Task: estimate the r2SCAN+SOC result for Cu<sub>2</sub>Ag<sub>2</sub>Ba<sub>2</sub>Se<sub>3</sub>S (space group Cm) (remark: doubtful: the cell and its end members may not have kept one structure).
Answer: energy of mixing from BaAgCuSe2 and BaAgCuS2 in the Cmme structure -0.703 meV/atom